DFT results

InSc<sub>4</sub>Y<sub>2</sub>N<sub>7</sub> in R-3m, No. 166, neutral Y monovacancy, 42-atom cell; r2SCAN; mean outward shift of the defect site's first shell of neighbours: 0.165 Å; largest shift of a host atom: 0.189 Å
InAlPSb in R3m, Ge substituting for In (next to 4 Sb), 1 in 8; r2SCAN; substitution energy: 0.86 eV
Mg2ScTiRh2Pt2 in P-42m; PET-OMAD-S (machine-learned potential); elastic constant C11: 134.6 GPa; elastic constant C12: 181.1 GPa; elastic constant C13: 128.9 GPa; elastic constant C33: 202.6 GPa; elastic constant C44: 76.80 GPa; highest zone-centre vibration of the computed cell: 349.0 cm⁻¹
Sn<sub>2</sub>AuLa<sub>5</sub> in Pbam, No. 55, (100) facet, 12.1 Å film; HSE06; calculated band gap: 0.00 eV
MgCd3Zn2O6 in Pm, Fe substituting for Zn (site 1 of 2), 1 in 4; r2SCAN; lattice constant a: 5.871 Å; lattice constant b: 3.370 Å; lattice constant c: 8.473 Å; mean distance from the doped site to its 4 nearest neighbours: 1.939 Å; change in volume per atom: 0.448 %
IrO<sub>2</sub> in P4<sub>2</sub>/mnm, No. 136; LAK; density of states within about 0.4 eV of the Fermi level: 0.497 states/eV per atom
Eu<sub>2</sub>PI in R-3m, No. 166, (11-20) facet, 4.3 Å film; PBEsol; largest spin moment on one atom: 6.810 μB
Cu<sub>7</sub>Pd<sub>2</sub> in P-31m, No. 162; PBEsol; formation energy: -0.04 eV per atom
InPd<sub>3</sub>Ba<sub>2</sub> in R-3m, No. 166, neutral In antisite on the Ba site, 24-atom cell, from the pure elements; TM (remark: doubtful: it includes the strain energy of another functional's geometry); formation energy: 0.25 eV
Mg<sub>2</sub>Pb<sub>2</sub>SnSe<sub>2</sub>Te<sub>3</sub> in Imm2, No. 44; PET-MAD-S 1.6 (machine-learned potential); formation energy: -0.73 eV per atom
AuSr<sub>2</sub> in Pnnm, No. 58, neutral Sr self-interstitial, 24-atom cell, Au-rich; r2SCAN; formation energy: 1.75 eV
zincblende ZnTe; HSE06; calculated widest gap near the Fermi level: 2.158 eV; calculated gap between filled and empty levels: 2.158 eV; vs expt.: band gap 2.3 eV (bulk)